Calculated properties

We ran PBEsol on a neutral fluorine vacancy defect in LuF₃ (space group Pm3̄m, No. 221) (supercell size: 32 atoms, chemical potential limit: Lu-rich) and found that its defect formation energy is 1.31 eV. When the AgAlSe₂(112̄0) surface (space group R3̄m, No. 166) (d_slab = 3.7 Å) is calculated with PBEsol, the electron affinity is 3.74 eV. When stannite Ag₂CdGeSe₄ (space group I4̄2m, No. 121) is calculated with HSE06, the volume is 26.7 Å³/atom. When RuRh₂Ga₃ (space group P4/mmm, No. 123) is calculated with PBEsol, the density of states within about 0.4 eV of the Fermi level is 0.349 states/eV per atom. We ran LDA on a neutral molybdenum vacancy defect in YZrMo₄ (space group F4̄3m, No. 216) (24-atom cell, chemical potentials of the pure elements) (remark: doubtful: it includes the strain energy of another functional's geometry) and found that its defect formation energy is 3.35 eV. When Hf₂ZnSi (space group P1̄, No. 2) is calculated with BEEF-vdW, the density of states within about 0.4 eV of the Fermi level is 0.567 states/eV per atom. When the (100) surface of LaAuAgGe2 (space group I-4m2) (6.5 Å film) is calculated with PET-MAD-S 1.6 (machine-learned potential), the surface energy is 1.13 J/m2. When Pb2Sn2S3Te (space group Pmm2) is calculated with PET-OMat-S (machine-learned potential), the volume is 28.5 Å³/atom. We ran HSE12 on the AlCu(010) surface (space group P2₁/m, No. 11) (d_slab = 6.0 Å) (remark: doubtful) and found that its work function is 4.65 eV. When a neutral nickel vacancy defect (site 1 of 2) in FePdNi₆ (space group P6̄m2, No. 187) (supercell of 24 atoms) is calculated with r2SCAN (remark: doubtful), the net spin moment of the cell is 22.51 μB. When the (101) surface of CoNi4Si10 (space group I4/m) (9.1 Å film) is calculated with r2SCAN, the mean distance to the nearest neighbour is 2.273 Å, the distance between the film's outermost nuclei is 8.426 Å and the shortest distance between two atoms is 2.205 Å. We ran r2SCAN on Sr3Mg4La (space group P4/mmm) and found that its lattice constant a is 4.137 Å, its lattice constant c is 16.55 Å, its density is 2.925 g/cm³, its mean distance to the nearest neighbour is 3.553 Å and its mean distance from Mg to its 8 nearest neighbours is 3.585 Å. When a tin-for-lead substitution (site 3 of 4) in ordered PbSe₀.₂₅Te₀.₇₅ (space group Pm, No. 6) (1-in-16 replacement) is calculated with MS0 (remark: doubtful: it includes the strain energy of another functional's geometry), the substitution energy is 0.32 eV. When a neutral gold-on-palladium antisite defect in Ba₃Pd₄Au₄ (space group I4̄2m, No. 121) (supercell of 33 atoms) is calculated with PBEsol, the mean outward shift of the defect site's first shell of neighbours is 0.034 Å and the largest shift of a host atom is 0.086 Å. When the FeCo₄(100) surface (space group I4/m, No. 87) (d_slab = 9.4 Å) is calculated with HSE06, the density of states within about 0.2 eV of the Fermi level is 0.311 states/eV per atom, the spin polarisation near the Fermi level is -27.07 % and the largest spin moment on one atom is 3.369 μB. When the (010) surface of Ag2HgSiS3Te (space group Cm) (11.9 Å film) is calculated with LAK, the ionization energy is 5.90 eV. When a gold-for-cadmium substitution in AgCuCdSiTe₄ (space group I4̄, No. 82) (1-in-5 replacement) is calculated with r2SCAN, the lattice constant a is 6.243 Å, the lattice constant c is 12.07 Å, the mean distance from the doped site to its 4 nearest neighbours is 2.755 Å and the change in volume per atom is -0.939 %. We ran mBEEF on the Y₂ZrAs₃(001) surface (space group I4/mmm, No. 139) (d_slab = 16.8 Å) and found that its work function is 3.29 eV. We ran PBEsol on MgV₄GaC₂ (space group P6̄m2, No. 187) (remark: without LO-TO splitting) and found that its top optical phonon is 725 cm-1. We ran vdW-DF-cx on a lithium-for-magnesium substitution in Mg₂PdBi (space group P4/mmm, No. 123) (1-in-16 replacement) and found that its density of states within about 0.4 eV of the Fermi level is 0.340 states/eV per atom. We ran r2SCAN on a neutral Mo-on-Ta antisite in TaNb2W4Mo (space group Pmmm) (32-atom cell) and found that its density of states within about 0.4 eV of the Fermi level is 0.482 states/eV per atom. We ran HSE06 on the (11-20) surface of Al4PAs3 (space group P3m1) (6.0 Å film) and found that its ionization energy is 6.00 eV. We ran LDA on the V₃Cr(010) surface (space group Immm, No. 71) (d_slab = 8.3 Å) (remark: doubtful: it includes the strain energy of another functional's geometry) and found that its surface energy is 2.92 J/m2. We ran BLYP on Zr substituting for Ti in TiRhCo4 (space group F-43m) (1 in 4) (remark: doubtful) and found that its density of states within about 0.4 eV of the Fermi level is 1.315 states/eV per atom, its spin polarisation near the Fermi level is -59.32 %, its net spin moment of the cell is 24.24 μB and its largest spin moment on one atom is 1.503 μB. When the B₄P₂AsSb(010) surface (space group Cm, No. 8) (d_slab = 8.4 Å) is calculated with HSE03, the computed band gap is 0.96 eV. When the (010) surface of Sc2Pt4AlSi (space group Amm2) (8.8 Å film) is calculated with mBEEF (remark: doubtful: it includes the strain energy of another functional's geometry), the surface energy is 1.89 J/m2. When a neutral copper vacancy defect (4-fold site) in La₂Cu₃Ga₄Ge (space group P4̄m2, No. 115) (supercell of 40 atoms) is calculated with rMS-RPBEl, the density of states within about 0.4 eV of the Fermi level is 0.406 states/eV per atom. When VNb2TaC4 (space group R-3m) is calculated with PBEsol, the density of states within about 0.4 eV of the Fermi level is 0.407 states/eV per atom. When CdHg₂Zn₃Te₆ (space group Cm, No. 8) is calculated with HSE06, the lattice constant a is 14.88 Å, the lattice constant b is 4.487 Å and the lattice constant c is 12.73 Å. When a film, in (001) orientation, of MnBiSe₂Br (around 13 angstroms thick, outermost bismuth swapped out for antimony) is calculated with PBEsol+DMFT, the largest lasting moment of a d shell in the paramagnet is 4.799 μB and the largest instantaneous moment of a d shell is 4.820 μB. We ran HSE06+D3 on a sheet of BiSeBr (space group P63mc) (1 layer) (remark: doubtful) and found that its electron affinity is 4.80 eV. We ran PET-OMat-S (machine-learned potential) on FeCo₃ (space group I4/mmm, No. 139) (remark: without LO-TO splitting) and found that its top optical phonon is 284 cm-1.